Simulation summary

When Pm3Er [P6_3/mmc] is calculated with r²SCAN, quasi-harmonic to first order, the mean linear thermal expansion at 300 K by r2SCAN is 3.9 10⁻⁶/K, the mean linear thermal expansion from 300 to 1000 K by r2SCAN is 3.8 10⁻⁶/K, the mean Grüneisen parameter at 300 K by r2SCAN is 0.33 and the thermal pressure coefficient at 300 K by r2SCAN is 0.41 MPa/K. We ran HSE06 on LaCdSbO [P4/nmm] and found that its computed least direct gap is 1.45 eV and its computed band gap with spin-orbit coupling is 1.04 eV. We ran Boltzmann equation in r²SCAN+U on Mg2NiTa2O8 [C2/c] (remark: without scattering by spins) and found that its ratio of the best direction's lattice thermal conductivity to the worst's at 300 K by the Boltzmann equation in r2SCAN+U is 1.45, its lattice thermal conductivity in its worst direction at 300 K by the Boltzmann equation in r2SCAN+U is 4.82 W/(m K) and its mean lattice thermal conductivity in r2SCAN+U at 300 K is 5.67 W/(m K). When the (112) surface of Mg7NiO8 [P4/mmm] is calculated with r²SCAN+U, the surface energy is 3.18 J/m2. We ran r2SCAN on the (0001) surface of ZnMoN2 [P63/mmc] and found that its ionization potential is 4.17 eV. When the (001) surface of orthorhombic Sr2Ge [Pnma] is calculated with r2SCAN, the ionization potential is 2.47 eV. When Pb6S5 [C2/m] is calculated with optB86b-vdW, the computed band gap is 0.00 eV. When CsCuO2 [Cmcm] is calculated with strained cells' stresses (r²SCAN+U), the longitudinal modulus, as AMSET was given it is 52 GPa.